Computed values

We ran ωB97X-D3(BJ) on gaseous SnF4(PH3)⁺ (doublet, in loosely held pieces, cation of: tetrafluoro(phosphine)tin) and found that its energy of zero-point vibrations is 0.934 eV.
We ran ωB97M-V//ωB97X-D3(BJ) on the gas-phase dissociation Si(CF3)Cl2⁻ → Si(CF3)Cl⁻ + Cl (remark: not checked against measurements) and found that its ΔE of dissociation at 0 K is 4.62 eV.
We ran PBE0-D3(BJ)/SMD//B3LYP-D4 with no outer waters on the aqueous conversion of [Ni(C2H4NO2)(H2O)4]⁺ (octahedral, triplet, ligand bound by 1 O on N and 1 carbonyl O, protonated at amide N) to [Ni(C2H4NO2)(H2O)5]⁺ (octahedral, triplet, ligand bound by 1 carbonyl O, protonated at amide N) (balanced by liquid water; ligand, in any protonation state: acetohydroxamate) (remark: not checked against measurements; a structure keeps a stray imaginary mode) and found that its standard Gibbs energy change (ΔG°, 25 °C) is 26.2 kJ/mol.
We ran RPBE//rev-vdW-DF2 on BH2N(CH3)2(a) → N(CH3)2(a) + BH2(a) on the tungsten (110) surface (remark: the barrier may be too low, as DFT didn't follow the whole path) and found that its activation energy from the adsorbed reactant is 1.09 eV and its TS energy vs. gas-phase reactant is -0.50 eV.
We ran HSE06 on interstitial H near the interface of amorphous HfO2 on amorphous Al2O3 (4.5 Å into the amorphous HfO2 from interface 2, bonded to 1 O at charge +1, bonded to 2 Hf at charge -1) (remark: one site in one model; not converged with the cell's size; this method missed its lab check; includes rebonding) and found that its configuration coordinate displacement ΔQ for the +1/-1 transition is 17.9 amu^½ Å.
When the surface reaction Ru(CH2CHCHCH2)(CO)3(ads) + O(ads) → Ru(CH2CHCHCH)(CO)3(ads) + OH(ads) on Ru(0001) is calculated with r²SCAN+rVV10//rev-vdW-DF2 (remark: this method puts whole depositions too far uphill), the reaction energy for separately adsorbed reactants and products is 0.45 eV.
When an isolated Cs⁰–W⁰ atom pair (lowest electronic state found, classical scattering, repulsive part of the potential, vs. center-of-mass energy) is calculated with scalar-relativistic r²SCAN (remark: not checked against measurements), the cross section for momentum transfer at an energy of 100 eV is 5.91 Å², the cross section for momentum transfer at an energy of 300 eV is 3.81 Å², the cross section for momentum transfer at an energy of 1000 eV is 2.17 Å² and the cross section for momentum transfer at an energy of 3000 eV is 1.22 Å².
We ran PBE0-D3(BJ)//ωB97X-D3(BJ) on the reaction TaF5(g) + SiH3N(CH3)2(g) → Ta(N(CH3)2)F4(g) + SiH3F(g) (ligand exchange) (remark: not checked against measurements) and found that its H(products) − H(reactants) at 298 K is -27.3 kJ/mol.
When the aqueous cleavage of the Si-N bond of Si(OH)2-NH in the ring Si(OH)2NH(SiH2NH)3 (a cluster model of silicon nitride) by water (3 further explicit waters, in pure water, associative path) is calculated with r²SCAN-D4/SMD//B3LYP-D4 (remark: this method missed its lab check; the change with temperature is unreliable; a lower path may exist; ωB97M-V's Si-N barriers are far below those from measured etch rates), the log10 of the per-bond transition state theory rate in s⁻¹ at 80 °C in pure H2O is 0.8 and the log10 of the per-bond transition state theory rate in s⁻¹ at 160 °C in pure H2O is 1.0.
We ran r²SCAN+rVV10//rev-vdW-DF2 on Si3H8 adsorbed on the Si-terminated (112) surface of tetragonal MoSi2 (remark: the same calculation in rev-vdW-DF2 missed its lab check) and found that its adsorption energy E_ads (negative = bound) is -0.53 eV and its energy of formation from SiH4(g) and H2(g) is -0.34 eV.
When the reaction [C4H10O3P]* + Ru(tmm)(CO)3 → [C4H10O3P]Ru(tmm)(CO)2* + CO (Ru(tmm)(CO)3 = tricarbonyl(trimethylenemethane)ruthenium) at a full inhibitor layer of butylphosphonic acid (bound by BuPO3H2 + OH* → PC4H10O3* + H2O; 0.7 per nm²) on methylated amorphous SiO2 with 2.8 × 10¹⁴ Si-CH3/cm² and 1.4 × 10¹⁴ OH/cm² (SiOCH model) (A = 1.45 nm² per cell) is calculated with optB88-vdW//r²SCAN+rVV10 (remark: not checked against measurements; one patch of a glass that a learned potential made; the slab may have a lower form), the energy change of reaction from isolated reactants to adsorbed products is 0.82 eV and the reaction energy between isolated reactants and isolated products is 0.95 eV.
When the reaction N-H* + hexyne → N-(hexyne·H)* (hexyne = 3-hexyne) on OH/NH-covered β-Si3N4(0001), with 6.0 OH nm⁻² and 6.0 NH nm⁻² (A = 1.50 nm² per cell) is calculated with r²SCAN+rVV10 (remark: not checked against measurements; the slab has a lower form), the energy change of reaction from isolated reactants to adsorbed products is -0.41 eV.
We ran HSE06 on r²SCAN+rVV10 geometries on an O vacancy at the 180° domain wall on (100) in polar orthorhombic (Pca2₁) HfO2 (with the tetragonal pattern reversed and the polar layers in register, charge +2, defect at (0.25, 0.25, 0.25) of the non-polar parent's cell, 4-fold O site, one defect per 51 Å² of wall) (remark: not checked against measurements; the wall slides freely from some places; uncorrected for its images' field, which can attract the wall) and found that its domain-wall binding energy of the defect (positive = bound) is 0.504 eV.
We ran r²SCAN on an O atom (bonded to 1 In, 1 Ga and 1 Zn; 1.96 Å from the defect) at an O vacancy holding two H (charge +2; as one H on metal and a hydroxyl; the missing O was bonded to 2 In, 1 Ga and 1 Zn; nearest metals Ga at 1.7 Å, Zn at 2.0 Å, In at 2.6 Å, In at 2.9 Å and Ga at 3.1 Å) in low-density amorphous structure of InGaZnO4 at 5.53 grams per cubic centimetre (remark: not checked against measurements; a learned potential made the glass; without the cell's charged background, about 0.2 eV higher per unit of positive charge; with the core hole its sign may differ) and found that its O 1s BE shift (initial state only) vs. mean O BE of the defect-free film is 0.21 eV and its initial-state ΔBE(O 1s) vs. the same atom without the defect is 0.36 eV.
When CH3OH adsorbed on the Mo(110) surface precovered with 5.3 × 10^14 Br atoms/cm² (in-plane cell area 1.12 nm²) is calculated with RPBE//rev-vdW-DF2 (remark: the same calculation in rev-vdW-DF2 missed its lab check on clean surfaces; the layer rearranges into a higher form than its reference, and a lower one may exist), the adsorption energy E_ads (negative = bound) is 0.04 eV and the adsorption energy difference from the bare surface (positive if weaker) is 0.31 eV.
We ran RPBE//r²SCAN+rVV10 on the etch step H2O2(g) → H2O (near the surface, with no covalent bond to it) + O (on its neighbour Si and the site's own Si), with the surface's Si-Si (the named bond) parted (the first reaction of H2O2 near the Si-Si back bond of (*Si)2SiF2; once the site has reacted with 1 HF) on silicon (100)-(2×1) with a single hydrogen on each dimer atom (surface area of 1.18 nm² per cell) (remark: not checked against measurements) and found that its binding energy of the reactant on the surface before reaction (negative if bound) is 0.15 eV and its ΔE_rxn (separated reactants → product) is -4.52 eV.